First-principles data

Within r2SCAN, RhSbSe (P2₁3) is found to have a band gap energy E_g at T = 300 K (r2SCAN) of 0.75 eV.